Computed values

Within HSEsol, MgIn2HfO6 [R3] is found to have a calculated VBM–CBM gap of 4.13 eV.
YInO3 [Cm] was studied in GGA-PBEsol, where its v$_t$ (polycrystal) equals 2.523 km s⁻¹ and its elastic-constant Debye temperature T$_D$ equals 360.7 K.
Within HSE, LiOsF$_6$ [R$\bar{3}$] is found to have a calculated VBM–CBM gap of 3.55 eV.
Within SOGGA, InScO$_3$ [R3c] (remark: doubtful: it includes the strain energy of another functional's geometry) is found to have a formation energy from the elements of -2.57 eV per atom.
Within HSE, CdZn$_2$Se$_3$ [P3m1] (under 3 GPa) is found to have a calculated minimum direct band gap of 1.925 eV.
Zr3AlC [Pm-3m] was studied in OFR2, where its volume per atom equals 18.2 Å³/atom.
TaWTiC$_3$ [R3] was studied in r²SCAN, where its formation energy from the elements equals -0.21 eV per atom.
Within r2SCAN+D3(BJ)-ATM, Sc2AlGa [Amm2] is found to have a density of electronic states g(E) within roughly 0.4 eV on either side of the Fermi level of 0.829 states/eV per atom.